compound & symmetry & system & functional & remark & result \\
\hline
ZrGe2Si3N8 & Imm2 & C substituting for N (next to 1 Ge and 3 Si), 1 in 16 & vdW-DF-cx & - & theoretical widest gap near the Fermi level 1.296 eV; theoretical gap between filled and empty levels 0.000 eV \\
Ga2Sn2Bi & P4/mbm & - & r2SCAN & - & density of states within about 0.2 eV of the Fermi level 0.442 states/eV per atom \\
monoclinic ordered Ga0.75Al0.25N & No. 8 & (010) surface plane, 6.3 Å thick film & PBE0@PBE & - & electron affinity 3.08 eV \\
tetragonal Ca6AuAg & No. 139 & (100) surface plane, 5.2 Å thick film & optB88-vdW & - & density of states within about 0.2 eV of the Fermi level 0.979 states/eV per atom \\
orthorhombic CrIr5 & No. 38 & - & r2SCAN & - & density of states within about 0.2 eV of the Fermi level 0.859 states/eV per atom; shear modulus (Hill average) 170.4 GPa; Young's modulus (Hill average) 442.2 GPa; Poisson's ratio (Hill average) 0.298; longitudinal speed of sound in a polycrystal 5.390 km/s; transverse speed of sound in a polycrystal 2.893 km/s \\
tetragonal Ti4PdS8 & No. 119 & (001) surface plane, 9.9 Å thick film & HSE06 & doubtful: it includes the strain energy of another functional's geometry & surface energy 0.32 J/m² \\
tetragonal ScPtPdZn & No. 119 & (100) surface plane, 6.1 Å thick film & r2SCAN & - & surface energy 1.61 J/m² \\
rhombohedral RbNbCl6 & No. 166 & (11-20) surface plane, 4.8 Å thick film & HSE06 & - & theoretical band gap 3.63 eV \\
La5CuBi3 & P63/mcm & Co substituting for Cu, 1 in 4 & r2SCAN & doubtful: the cells may be in different spin or electronic states, so their differences needn't come from the stated change & substitution energy 0.12 eV \\
SrPt2In3 & Cmcm & (110) surface, 20.2 Å film & SG4 & doubtful & density of states within about 0.2 eV of the Fermi level 0.396 states/eV per atom \\
rhombohedral RuNi2Cu2 & No. 166 & (11-20) surface plane, 7.7 Å thick film & r2SCAN & doubtful: it includes the strain energy of another functional's geometry & surface energy 2.31 J/m² \\
trigonal CaMgZn2Al2 & No. 164 & Hg dopant on a Zn site (Hg_Zn), 1 of 12 replaced & r2SCAN & - & density of states within about 0.4 eV of the Fermi level 0.345 states/eV per atom \\
orthorhombic HfCrSi & No. 62 & Ta dopant on a Hf site (Ta_Hf), 1 of 8 replaced & rev-vdW-DF2 & doubtful: it includes the strain energy of another functional's geometry & substitution energy 0.51 eV \\
trigonal CoNiW2P4 & No. 164 & (11-20) surface plane, 8.2 Å thick film & HISS & doubtful: it includes the strain energy of another functional's geometry & surface energy 2.67 J/m² \\
Cu3Ag2Al4 & Imm2 & - & r2SCAN & - & density 6.635 g/cm³; mean distance to the nearest neighbour 2.636 Å; lattice constant a 3.852 Å; lattice constant b 8.201 Å; lattice constant c 8.149 Å; mean distance from Cu to its 12 nearest neighbours 2.698 Å \\
cubic ordered Ta0.5Nb0.5W0.5Mo0.5 & No. 216 & (110) surface plane, 9.1 Å thick film & r2SCAN & - & mean distance to the nearest neighbour 2.736 Å; distance between the film's outermost nuclei 6.756 Å; shortest distance between two atoms 2.733 Å \\
monoclinic ordered Ga0.75Al0.25As0.5Sb0.5 & No. 6 & In dopant on a Ga site (In_Ga) (site 3 of 3), 1 of 12 replaced & HSE06 & - & theoretical widest gap near the Fermi level 0.309 eV; theoretical gap between filled and empty levels 0.309 eV \\
TiAuAl & I4mm & Si substituting for Al, 1 in 9 & OFR2 & - & density of states within about 0.4 eV of the Fermi level 0.537 states/eV per atom \\
AuGaTe3 & P-1 & (010) surface, 6.4 Å film & HSE06 & - & theoretical smallest direct gap 0.854 eV \\
tetragonal Mn3FeNi2 & No. 123 & (110) surface plane, 4.0 Å thick film & LDA+SOC & - & work function 4.64 eV \\
monoclinic Ta8NiB6 & No. 12 & large pair separation & r2SCAN & - & shortest distance between the two Ni atoms 4.110 Å \\
trigonal ordered NiSe0.5S1.5 & No. 164 & nanosheet, thickness 1 layer & rVV10 & - & cleavage energy 0.58 J/m² \\
hexagonal LaPd2Al3 & No. 191 & In dopant on an Al site (In_Al), dopant: In, 16.7% & WC & - & density of states within about 0.4 eV of the Fermi level 0.483 states/eV per atom \\
Ti2Al & P-62m & (10-10) surface, 4.3 Å film & r2SCAN+D3(BJ)-ATM & - & density of states within about 0.2 eV of the Fermi level 0.824 states/eV per atom \\
GeSi7 & P1 & P substituting for Si (site 6 of 14), 1 in 28 & HSE06 & doubtful: it includes the strain energy of another functional's geometry & substitution energy 0.48 eV \\
triclinic BaSr2CrF8 & No. 2 & (110) surface plane, 10.6 Å thick film & HISS & - & largest spin moment on one atom 3.310 μB \\
Sc4In3N7 & Imm2 & neutral N vacancy (site 1 of 7), 28-atom cell & LDA & - & theoretical widest gap near the Fermi level 0.470 eV; theoretical gap between filled and empty levels 0.000 eV \\
Pd8CdAu7Bi2 & Cm & - & MACE-MPA-0 (machine-learned potential) & - & transverse speed of sound in a polycrystal 1.302 km/s; elastic Debye temperature 168.0 K \\
tetragonal AgZn2AlS4 & No. 121 & - & QSGW & - & theoretical band gap 3.94 eV \\
tetragonal Pt4GaSn & No. 123 & neutral Pt-on-Sn antisite defect (Pt_Sn), 24-atom host supercell, chemical potentials taken from the elemental phases & HSE06 & doubtful: it includes the strain energy of another functional's geometry & formation energy 2.81 eV \\
tetragonal ordered In0.5Ga0.25Al0.25Sb & No. 115 & Cd dopant on an In site (Cd_In) (site 2 of 3), 1 of 8 replaced & HSE06 & - & theoretical widest gap near the Fermi level 0.512 eV; theoretical gap between filled and empty levels 0.000 eV \\
tetragonal Y2RhAl8 & No. 123 & - & PBEsol & - & bulk modulus 93 GPa \\